DFT results

Within hybrid DFT (HSE06), a neutral Zn-on-Te antisite in Zn4S3Te (P-4m2) (32-atom cell, from the pure elements) (remark: doubtful: it includes the strain energy of another functional's geometry) is found to have a ΔE_f of 2.93 eV.
Within DFT (LDA), SnRh₇ (Fm3̄m) is found to have an electronic density of states near the Fermi level (within about 0.4 eV) of 1.129 states/eV per atom.